copper silver iodide CuAgI2 [P-4m2, No. 115] by PBE0 -> theoretical energy gap 3.12 eV
tantalum niobium nitride TaNbN2 [Imm2, No. 44], (100) slab, film thickness 5.9 Å by r2SCAN -> electronic DOS in a window of about ±0.2 eV centered on the Fermi energy 0.536 states/eV per atom
magnesium zinc oxide Mg2ZnO3 [P-3m1, No. 164], Au incorporated on the Zn sublattice, on 1 of 4 sublattice sites by HSE06 -> theoretical HOMO-LUMO energy gap ΔE_HL 1.870 eV, net μ_spin per cell 1 μ_B, maximum spin magnetic moment on a single atom 0.532 μ_B
AlBN2, (11-20) film, about 8 Å thick ({110} on the underlying cubic axes) by PBEsol0 -> theoretical energy gap 4.44 eV
molybdenum cobalt boride MoCo2B4, (001) film, ~12 Å thick, outermost Co replaced by Mn by PBEsol -> magnetic moment per atom 0.14 μB per atom
indium gallium aluminum arsenide InGaAlAs3 [P3m1, No. 156], (11-20) slab, film thickness 10.4 Å by HSE06 -> valence band maximum below the vacuum level 5.46 eV
Ni-Fe compound Ni3Fe, (111) film, ~10 Å thick, outermost Ni replaced by Pt by PBEsol -> work function φ 5.49 eV
shandite Rh3Sn2S2 [R-3m] by r2SCAN -> electronic DOS in a window of about ±0.4 eV centered on the Fermi energy 0.457 states/eV per atom